Computed values

Within vdW-DF2, Zn4Cu5Ag (space group P4/mmm) (remark: doubtful) is found to have an electronic DOS in a window of about ±0.4 eV centered on the Fermi energy of 0.270 states/eV per atom.
Within r2SCAN meta-GGA, the (010) facet of Ca2RhGeSn (space group C2/m) (8.8 Å thick film) is found to have a work function Φ of 3.36 eV.
The (111) facet of GaMg3 (space group Pm-3m) (7.5 Å thick film) was studied in GGA-PBEsol, where its electronic DOS in a window of about ±0.2 eV centered on the Fermi energy equals 0.381 states/eV per atom.
RhMnCaP2 (space group I-4m2) was studied in GGA-PBEsol, where its length of lattice vector a equals 3.935 Å, its length of lattice vector c equals 9.637 Å, its crystallographic density D_x equals 5.783 g cm⁻³, its average nearest-neighbor distance equals 2.435 Å and its smallest interatomic separation equals 2.280 Å.
The (001) surface of Nb2Ru (space group I4/mmm) (9.6 Å film) was studied in r2SCAN meta-GGA, where its average nearest-neighbor distance equals 2.694 Å, its slab thickness between the outermost nuclei equals 7.741 Å and its smallest interatomic separation equals 2.658 Å.
Within GGA-PBEsol, a substitutional Sr impurity at the Na site in ZrAg3NaSe4 (space group P-43m) (1/4 substitution) is found to have a substitution energy E_sub of -0.40 eV.
A substitutional Au impurity at the Ag site in AgPd2Se4 (space group I4_1/amd) (1/4 substitution) was studied in GGA-PBEsol, where its substitution energy E_sub equals 0.08 eV.
Within HSE06 hybrid DFT, the (100) surface of LaZnAl (space group Pnma) (11.5 Å film) is found to have a work function Φ of 4.08 eV.
AuCuB2S4 (space group P1) was studied in PET-OMat-S (machine-learned potential), where its VRH shear modulus G equals 29.21 GPa, its VRH Young's modulus equals 74.30 GPa, its Γ-point frequency of the computational cell's topmost phonon branch equals 839.0 cm-1, its mixing enthalpy with respect to P21 CuBS2 and P21 AuBS2 equals 9.782 meV/atom, its Poisson's ratio ν_H in the Hill approximation equals 0.272 and its polycrystalline longitudinal elastic wave velocity v_l equals 4.334 km s⁻¹.
The (001) facet of MgB2C2 (space group Pnnm) (9.7 Å thick film) was studied in r2SCAN+D3(BJ), where its ionization energy equals 5.26 eV.
Within PET-OMAD-S (machine-learned potential), Nb6Sc4Ge5As (space group Cm) (close dopant pair) is found to have a defect–defect interaction energy (negative if attractive) of -0.107 eV.
The (11-20) facet of NiPdFeMn (space group P3m1) (5.1 Å thick film) was studied in r2SCAN meta-GGA (remark: doubtful), where its E_surf equals 1.90 J m⁻².
Within HSEsol, the (010) facet of nickel metavanadate (NiV2O6) (space group Amm2) (8.0 Å thick film) is found to have a conduction band minimum below the vacuum level of 6.36 eV.
Within GGA-PBEsol, a substitutional Ta impurity at the Hf site (site 2 of 3) in InTiHf3 (space group Cmcm) (Ta doping level: 16.7%) is found to have an electronic DOS in a window of about ±0.4 eV centered on the Fermi energy of 0.986 states/eV per atom.
Within HSE06 hybrid DFT, Cd2Mg2KAs3 (space group R-3m) is found to have a theoretical largest E_g near the Fermi energy of 0.862 eV and a theoretical HOMO-LUMO gap of 0.862 eV.
Within DFT-LDA, the (010) facet of In4AuIrSr2 (space group Amm2) (4.5 Å thick film) is found to have a work function Φ of 3.07 eV.